{"compound": "B1 MgO in which 1 Mg atoms are replaced by Li and 1 O atoms by F, in 16 formula units", "system": "most favorable arrangement found, cell and ions relaxed, space group I4mm, referred to pseudo-cubic axes a ≤ b ≤ c", "method": "LDA", "remark": "the same calculation in PBEsol on the r2SCAN+rVV10 structure missed its lab check", "ion-clamped dielectric constant in the a direction": 3.05, "ε∞ along b": 3.05, "optical dielectric constant along the c axis": 3.05}
{"compound": "perovskite-type BaZrO3 co-doped on the Zr sublattice with 1 Zn and 2 Ta per 8 formula units", "system": "most favorable arrangement found, cell and ions relaxed, space group P4/mmm, referred to pseudo-cubic axes a ≤ b ≤ c", "method": "PBEsol on r2SCAN+rVV10 geometries", "remark": "this method missed its lab check; its symmetry isn't settled", "ion-clamped dielectric constant in the a direction": 4.97, "ε∞ along b": 4.97, "optical dielectric constant along the c axis": 4.97}
{"compound": "perovskite BaZrO3 with 1 Zr replaced by C in a supercell of 8 formula units", "system": "space group R3m, zero stress, pseudocubic axes with a ≤ b ≤ c", "method": "PBEsol on r2SCAN+rVV10 geometries", "remark": "this method missed its lab check; its symmetry isn't settled", "ion-clamped dielectric constant in the a direction": 4.63, "ε∞ along b": 4.63, "optical dielectric constant along the c axis": 4.63}
{"compound": "perovskite-phase LaLuO3", "system": "(111) film at 0% biaxial strain, space group Pnma, pseudocubic axes a ≤ b ≤ c", "method": "r2SCAN+rVV10", "remark": "not checked against measurements; from finite fields, so perhaps 2-3% low", "ion-clamped dielectric constant in the a direction": 4.33, "ε∞ along b": 4.33, "optical dielectric constant along the c axis": 4.15}
{"compound": "(Er, Ta) co-doped rutile TiO2 with 1 Er and 1 Ta on Ti sites in 16 formula units", "system": "lowest-energy configuration found, relaxed to zero stress, space group Cm, parent rutile axes with a ≤ b", "method": "LDA", "remark": "the same calculation in PBEsol on the r2SCAN+rVV10 structure missed its lab check; the rutile cell can't hold a distortion that may lower it", "ion-clamped dielectric constant in the a direction": 7.06, "ε∞ along b": 7.06, "optical dielectric constant along the c axis": 8.31}
{"compound": "perovskite-phase SrTiO3 with Ba occupying 2 of the Sr sites and Zr occupying 2 of the Ti sites in 8 formula units", "system": "Cc (No. 9), one stress-free SQS cell, pseudocubic setting with a ≤ b ≤ c", "method": "PBEsol", "remark": "the same calculation in PBEsol on the r2SCAN+rVV10 structure missed its lab check", "ion-clamped dielectric constant in the a direction": 5.60, "ε∞ along b": 5.60, "optical dielectric constant along the c axis": 5.35}
{"compound": "perovskite-phase BaTiO3 with Na occupying 2 of the Ba sites and Nb occupying 2 of the Ti sites in 8 formula units", "system": "Cm structure, one quasi-random supercell, no external stress, pseudo-cubic axes a, b, c from shortest to longest", "method": "PBEsol", "remark": "the same calculation in PBEsol on the r2SCAN+rVV10 structure missed its lab check", "ion-clamped dielectric constant in the a direction": 6.01, "ε∞ along b": 6.01, "optical dielectric constant along the c axis": 5.58}
{"compound": "perovskite-type SrZrO3 co-doped on the Zr sublattice with 1 Sc and 1 Nb per 8 formula units", "system": "most favorable arrangement found, cell and ions relaxed, space group P-1, referred to pseudo-cubic axes a ≤ b ≤ c", "method": "PBEsol", "remark": "the same calculation in PBEsol on the r2SCAN+rVV10 structure missed its lab check", "ion-clamped dielectric constant in the a direction": 4.73, "ε∞ along b": 4.76, "optical dielectric constant along the c axis": 4.78}
{"compound": "B1 SrO with 2 substitutional Mg on the Sr sublattice per 16-formula-unit supercell", "system": "Cm structure, one quasi-random supercell, no external stress, pseudo-cubic axes a, b, c from shortest to longest", "method": "LDA", "remark": "the same calculation in PBEsol on the r2SCAN+rVV10 structure missed its lab check", "ion-clamped dielectric constant in the a direction": 3.86, "ε∞ along b": 3.86, "optical dielectric constant along the c axis": 3.86}
{"compound": "superlattice of alternating (001) layers of anatase TiO2 and GeO2", "system": "alternating 2 and 1 cation layers, stress-free, space group C2/c, axes of the ideal anatase cell with a ≤ b", "method": "LDA", "remark": "the same calculation in PBEsol on the r2SCAN+rVV10 structure missed its lab check", "ion-clamped dielectric constant in the a direction": 5.75, "ε∞ along b": 5.75, "optical dielectric constant along the c axis": 5.59}
{"compound": "Ruddlesden-Popper Sr4Ti3O10 with 2 Zr for Ti in 2 formula units", "system": "lowest arrangement found, stress-free, space group P21/c, the ideal Ruddlesden-Popper cell's axes a ≤ b", "method": "PBEsol", "remark": "the same calculation in PBEsol on the r2SCAN+rVV10 structure missed its lab check; the Ruddlesden-Popper cell can't hold tilts that may lower it", "ion-clamped dielectric constant in the a direction": 5.13, "ε∞ along b": 5.13, "optical dielectric constant along the c axis": 5.07}
{"compound": "anatase cell of 24 TiO2 units in which gallium replaces 2 of the titanium atoms and 1 oxygen atom is missing", "system": "stress-free Pm cell, most stable ordering found, in the frame of the ideal anatase cell with a ≤ b", "method": "LDA", "remark": "the same calculation in PBEsol on the r2SCAN+rVV10 structure missed its lab check", "ion-clamped dielectric constant in the a direction": 6.50, "ε∞ along b": 6.28, "optical dielectric constant along the c axis": 5.99}
{"compound": "(110)-oriented SrTiO3/SrZrO3 perovskite superlattice", "system": "cation planes per layer: 1 and 3, stress: zero, space group: P21, axes: pseudocubic with a ≤ b", "method": "LDA", "remark": "the same calculation in PBEsol on the r2SCAN+rVV10 structure missed its lab check", "ion-clamped dielectric constant in the a direction": 4.94, "ε∞ along b": 4.93, "optical dielectric constant along the c axis": 4.77}
{"compound": "defective SrZrO3 in the perovskite structure with 1 O vacancy and 1 Zr-site Sr per 8 f.u.", "system": "lowest-energy configuration found, zero stress, space group P1, pseudocubic axes with a ≤ b ≤ c", "method": "PBEsol on r2SCAN+rVV10 geometries", "remark": "this method missed its lab check", "ion-clamped dielectric constant in the a direction": 4.48, "ε∞ along b": 4.48, "optical dielectric constant along the c axis": 4.45}
{"compound": "rock-salt MgO with 2 Al and 2 Li on Mg sites in a 16-formula-unit supercell", "system": "most favorable arrangement found, cell and ions relaxed, space group P4/mmm, referred to pseudo-cubic axes a ≤ b ≤ c", "method": "PBEsol on r2SCAN+rVV10 geometries", "remark": "this method missed its lab check", "ion-clamped dielectric constant in the a direction": 3.15, "ε∞ along b": 3.15, "optical dielectric constant along the c axis": 3.15}
{"compound": "defective BaTiO3 in the perovskite structure with 1 O vacancy and 1 Ti-site Zn per 8 f.u.", "system": "lowest-energy configuration found, zero stress, space group Cm, pseudocubic axes with a ≤ b ≤ c", "method": "PBEsol", "remark": "the same calculation in PBEsol on the r2SCAN+rVV10 structure missed its lab check", "ion-clamped dielectric constant in the a direction": 5.89, "ε∞ along b": 5.89, "optical dielectric constant along the c axis": 5.56}